Compound  Space group  Functional  Remark  Formation energy [eV per atom]
Al5 As7 Ga3 P1  Pm, No. 6  DFT (r2SCAN)  -  -0.57
Hf1 Ni3 P4 Pd1 Ti2  Pm, No. 6  vdW-DF  doubtful: it includes the strain energy of another functional's geometry  -0.82